Simulation summary

## reaction Mo(CH2CHCH2)Cp(CO)* → Mo(CH2CHCH2)(CO)* + (Cp)* on Mo(321)
rev-vdW-DF2 results
remark: the saddle is mainly another motion than the bond's breaking
d(Mo–C) at the transition state for the bond being cleaved: 2.81 Å
TS imaginary mode frequency with a frozen slab (absolute value): 82 cm-1
net atomic Bader charges summed over the adsorbate in the transition state: -2.79 e
ΔE_ZPE‡ for the forward reaction: -0.02 eV